First-principles data

With rev-vdW-DF2//r2SCAN+rVV10, we obtain for the reaction NH2(surface) + 1/2 Br2(g) → Br(surface) + 1/2 N2(g) + H2(g) on AlN(0001) surface with 3/4 ML NH<sub>2</sub> and 1/4 ML NH<sub>3</sub> atop Al, after substitution of Br for 6.0 NH<sub>2</sub> per nm² (surface unit cell of 1.00 nm²) (remark: not checked against measurements; a rebuilt layer, which a real surface needn't reach; the polar slab has an unscreened field) a mean ΔE<sub>rxn</sub> from zero up to this coverage of -0.21 eV.
Calculations on the reaction 1/2 Br2(g) → Br(surface) on initially bare Si0.5Ge0.5(100), with buckled dimers (p(2×2)), after adsorbing 1.6 Br per nm² (surface unit cell of 1.23 nm²) with (RPA+rSE)@PBEsol//r2SCAN+rVV10 (remark: r2SCAN+rVV10 missed its lab check on metals; one random arrangement of the alloy) yield a mean ΔE<sub>rxn</sub> from zero up to this coverage of -2.14 eV.
With rev-vdW-DF2//r2SCAN+rVV10, we obtain for the reaction O(g) → O(surface) on Ge(100)-p(2×2) + 9.4 O/nm², adsorbed on the bare buckled-dimer surface (surface unit cell of 1.28 nm²) (remark: r2SCAN+rVV10 missed its lab check on metals; a rebuilt layer, which a real surface needn't reach) a mean ΔE<sub>rxn</sub> from zero up to this coverage of -5.78 eV.
With rev-vdW-DF2//r2SCAN+rVV10, we obtain for the reaction OH(surface) + HBr(g) → Br(surface) + H2O(g) on rearranged form of amorphous Al2O3 with OH, after replacing 3.6 OH per nm² by Br (1.11 nm² cell) (remark: not checked against measurements; a rebuilt layer, which a real surface needn't reach; one patch of a glass that a learned potential made) a mean ΔE<sub>rxn</sub> from zero up to this coverage of -0.08 eV and a mean reaction energy between 1.8 nm⁻² and this coverage of -0.10 eV.
Calculations on the reaction HF(g) → F(surface) + 1/2 H2(g) on F/Mo(110) with 4.8 F atoms nm⁻² adsorbed on the originally clean surface (surface unit cell of 0.84 nm²) with rev-vdW-DF2//r2SCAN+rVV10 (remark: r2SCAN+rVV10 missed its lab check) yield a mean ΔE<sub>rxn</sub> from zero up to this coverage of -1.36 eV.
Calculations on the reaction O(surface) + Cl2(g) → 2 Cl(surface) + 1/2 O2(g) on initially clean amorphous HfO<sub>2</sub> with 5.0 O atoms per nm² each replaced by 2 Cl (surface unit cell of 1.20 nm²) with rev-vdW-DF2//r2SCAN+rVV10 (remark: not checked against measurements; a rebuilt layer, which a real surface needn't reach; one patch of a glass that a learned potential made) yield a mean ΔE<sub>rxn</sub> from zero up to this coverage of -0.54 eV.
Calculations on the reaction 1/2 O2(g) → O(surface) on O/Cu(100) with 15.8 O atoms nm⁻² adsorbed on the originally clean surface (surface unit cell of 1.01 nm²) with RPBE//r2SCAN+rVV10 (remark: r2SCAN+rVV10 missed its lab check; a rebuilt layer, which a real surface needn't reach; r2SCAN+rVV10's magnetism here may be an artefact) yield a mean ΔE<sub>rxn</sub> from zero up to this coverage of -0.94 eV and a mean reaction energy between 11.8 nm⁻² and this coverage of -0.61 eV.
With HSE06//r2SCAN+rVV10, we obtain for the reaction OH(surface) + 1/2 F2(g) → F(surface) + 1/2 O2(g) + 1/2 H2(g) on OH-covered am-SiO<sub>2</sub> in a rearranged geometry, with 4.1 × 10¹⁴ OH/cm² replaced by F (surface unit cell of 1.45 nm²) (remark: not checked against measurements; a rebuilt layer, which a real surface needn't reach; one patch of a glass that a learned potential made) a mean ΔE<sub>rxn</sub> from zero up to this coverage of -0.63 eV.
With HSE06//r2SCAN+rVV10, we obtain for the reaction O(surface) + H2S(g) → S(surface) + H2O(g) on pristine m-ZrO<sub>2</sub>(-111) after substitution of S for 3.0 O/nm² (surface unit cell of 1.33 nm²) (remark: not checked against measurements) a mean ΔE<sub>rxn</sub> from zero up to this coverage of -0.23 eV and a mean reaction energy between 1.5 nm⁻² and this coverage of 0.02 eV.
Calculations on the reaction Br(g) → Br(surface) on initially bare NiSi(010) surface (Pnma, shortest axis b) at an adsorbed Br coverage of 14.2 nm⁻² (surface unit cell of 1.13 nm²) with RPBE//r2SCAN+rVV10 (remark: not checked against measurements; a rebuilt layer, which a real surface needn't reach; the starting surface has a lower form) yield a mean ΔE<sub>rxn</sub> from zero up to this coverage of -1.97 eV.
With RPBE//r2SCAN+rVV10, we obtain for the reaction HCl(g) → HCl(surface, split or whole) on slab of GaN(0001) passivated with OH on ¾ of its uppermost Ga atoms and H<sub>2</sub>O on the remaining ¼, at an added HCl coverage of 5.7 per nm² (surface unit cell of 1.05 nm²) (remark: not checked against measurements; a rebuilt layer, which a real surface needn't reach; the polar slab has an unscreened field; the starting surface has a lower form) a mean ΔE<sub>rxn</sub> from zero up to this coverage of -0.87 eV and a mean reaction energy between 3.8 nm⁻² and this coverage of -1.40 eV.
Calculations on the reaction HF(g) → F(surface) + 1/2 H2(g) on F/Al(111) with 4.8 F atoms nm⁻² adsorbed on the originally clean surface (surface unit cell of 0.83 nm²) with RPBE//r2SCAN+rVV10 (remark: r2SCAN+rVV10 missed its lab check; a rebuilt layer, which a real surface needn't reach) yield a mean ΔE<sub>rxn</sub> from zero up to this coverage of -1.37 eV.
With r2SCAN+rVV10, we obtain for the reaction NH3(g) → N(surface) + 3/2 H2(g) on N/Ru(0001) with 4.0 N atoms nm⁻² adsorbed on the originally clean surface (surface unit cell of 0.76 nm²) (remark: this method missed its lab check) a mean ΔE<sub>rxn</sub> from zero up to this coverage of -0.25 eV.
Calculations on the reaction O(g) → O(surface) on initially bare Rh(100), after adsorbing 10.5 O per nm² (1.15 nm² cell) with r2SCAN+rVV10 (remark: this method missed its lab check; a rebuilt layer, which a real surface needn't reach; its electronic state is in doubt) yield a mean ΔE<sub>rxn</sub> from zero up to this coverage of -4.78 eV.
With HSE06//r2SCAN+rVV10, we obtain for the reaction O(surface) + F2(g) → 2 F(surface) + 1/2 O2(g) on initially bare rutile TiO2(110), after replacing 2.6 O per nm² by 2 F each (1.15 nm² cell) (remark: not checked against measurements; sensitive to the slab's thickness) a mean ΔE<sub>rxn</sub> from zero up to this coverage of -4.79 eV.
Calculations on the reaction H(g) → H(surface) on H/W(110) with 4.7 H atoms nm⁻² adsorbed on the originally clean surface (surface unit cell of 0.85 nm²) with rev-vdW-DF2//r2SCAN+rVV10 (remark: r2SCAN+rVV10 missed its lab check) yield a mean ΔE<sub>rxn</sub> from zero up to this coverage of -3.16 eV.
With RPA@PBEsol//r2SCAN+rVV10, we obtain for the reaction N(surface) + 3 HCl(g) → 3 Cl(surface) + NH3(g) on rearranged bare (0001) surface of β-Si<sub>3</sub>N<sub>4</sub> after chlorine replaces 2.7 nitrogen atoms per square nanometer in a ratio of 3 Cl to one N (surface unit cell of 1.50 nm²) (remark: not checked against measurements; a rebuilt layer, which a real surface needn't reach; its edge-sharing tetrahedra may be unusually reactive) a mean ΔE<sub>rxn</sub> from zero up to this coverage of -5.07 eV.
With rev-vdW-DF2//r2SCAN+rVV10, we obtain for the reaction HCl(g) → HCl(surface, split or whole) on 4H-SiC(0001), with one H on each top Si atom, after adsorbing 2.0 HCl per nm² (0.98 nm² cell) (remark: r2SCAN+rVV10 missed its lab check on metals; a rebuilt layer, which a real surface needn't reach; on the hexagonally stacked one of this polytype's two terraces) a mean ΔE<sub>rxn</sub> from zero up to this coverage of -0.51 eV and a mean reaction energy between 1.0 nm⁻² and this coverage of -1.38 eV.
Calculations on the reaction 1/2 H2(g) → H(surface) on initially bare InP(110), after adsorbing 5.4 H per nm² (1.47 nm² cell) with RPBE//r2SCAN+rVV10 (remark: r2SCAN+rVV10 missed its lab check on metals) yield a mean ΔE<sub>rxn</sub> from zero up to this coverage of -0.09 eV and a mean reaction energy between 4.1 nm⁻² and this coverage of -0.18 eV.
Calculations on the reaction Cl(surface) + HF(g) → F(surface) + HCl(g) on Si(100)-(2×1):Cl (one Cl on each dimer atom) with 6.8 Cl per nm² replaced by F (surface unit cell of 1.18 nm²) with HSE06//r2SCAN+rVV10 (remark: r2SCAN+rVV10 missed its lab check on metals) yield a mean ΔE<sub>rxn</sub> from zero up to this coverage of -0.19 eV and a mean reaction energy between 5.1 nm⁻² and this coverage of -0.17 eV.
Calculations on the reaction HBr(g) → Br(surface) + 1/2 H2(g) on Br/NiAl(110) with 13.0 Br atoms nm⁻² adsorbed on the originally clean surface (surface unit cell of 0.92 nm²) with r2SCAN+rVV10 (remark: this method missed its lab check; a rebuilt layer, which a real surface needn't reach) yield a mean ΔE<sub>rxn</sub> from zero up to this coverage of -1.12 eV.
With r2SCAN+rVV10, we obtain for the reaction H2O(g) → O(surface) + H2(g) on O/RuAl(110) with 4.0 O atoms nm⁻² adsorbed on the originally clean surface (surface unit cell of 1.00 nm²) (remark: this method missed its lab check; r2SCAN+rVV10's magnetism here may be an artefact; this coverage is unstable against its neighbours, or a lower structure was missed) a mean ΔE<sub>rxn</sub> from zero up to this coverage of -0.81 eV.
With rev-vdW-DF2//r2SCAN+rVV10, we obtain for the reaction OH(surface) + 1/2 F2(g) → F(surface) + 1/2 O2(g) + 1/2 H2(g) on OH-covered am-InGaZnO<sub>4</sub> in a rearranged geometry, with 5.2 × 10¹⁴ OH/cm² replaced by F (surface unit cell of 1.16 nm²) (remark: not checked against measurements; one patch of a glass that a learned potential made) a mean ΔE<sub>rxn</sub> from zero up to this coverage of -0.44 eV.
Calculations on the reaction H2O(g) → O(surface) + H2(g) on O/TiN(100) with 1.4 O atoms nm⁻² adsorbed on the originally clean surface (surface unit cell of 0.71 nm²) with rev-vdW-DF2//r2SCAN+rVV10 (remark: not checked against measurements; a rebuilt layer, which a real surface needn't reach) yield a mean ΔE<sub>rxn</sub> from zero up to this coverage of -0.59 eV.
With r2SCAN+rVV10, we obtain for the reaction O(surface) + 1/2 S2(g) → S(surface) + 1/2 O2(g) on initially bare bixbyite In2O3(111), after replacing 10.1 O per nm² by S (surface unit cell of 1.78 nm²) (remark: not checked against measurements; a rebuilt layer, which a real surface needn't reach) a mean ΔE<sub>rxn</sub> from zero up to this coverage of 1.08 eV.
Calculations on the reaction HCl(g) → Cl(surface) + 1/2 H2(g) on initially bare Ni(111), after adsorbing 6.4 Cl per nm² (0.62 nm² cell) with rev-vdW-DF2//r2SCAN+rVV10 (remark: r2SCAN+rVV10 missed its lab check; its electronic state is in doubt) yield a mean ΔE<sub>rxn</sub> from zero up to this coverage of -1.32 eV.
With rev-vdW-DF2//r2SCAN+rVV10, we obtain for the reaction S(surface) + O2(g) → 2 O(surface) + 1/2 S2(g) on monolayer MoS2, after replacing 11.5 S per nm² by 2 O each (1.40 nm² cell) (remark: not checked against measurements; a rebuilt layer, which a real surface needn't reach) a mean ΔE<sub>rxn</sub> from zero up to this coverage of -1.93 eV.